| formula | system | theory | Sc-N Wiberg bond order (bond to the leaving group) | intrinsic atomic orbital charge on the central Sc [e] | intrinsic atomic orbital charge on the leaving N [e] |
|---|---|---|---|---|---|
| intermediate formed during Sc–N scission of the ScN model cluster ScF₂(H₂O)-NHSc(OH)₂(H₂O) by aqueous HF | 3 further explicit waters, etchant at 1 mol/L, a path on which the metal first binds the new group; at this point: with the bond whole and a new group other than water on the metal | ωB97M-V/SMD//B3LYP-D4 | 0.46 | 1.41 | -1.00 |
| intermediate formed during Sc–N scission of the ScN model cluster Sc(OH)F(H₂O)-NHSc(OH)₂(H₂O) by aqueous HF | 3 further explicit waters, etchant at 1 mol/L, a path on which the metal first binds the new group; at this point: with the bond whole and a new group other than water on the metal | ωB97M-V/SMD//B3LYP-D4 | 0.48 | 1.43 | -1.01 |